We ran PBE+D3(BJ) on rhombohedral Bi₂TeI [R3̄m, no. 166] (-1.5% equibiaxial strain in (0001)) and found that its mean atomic volume is 36.2 A^3/atom.
When Ni2AuAgF7 [Imma] is calculated with PBE+U, the total magnetic moment per atom is 0.02 μ_B/atom.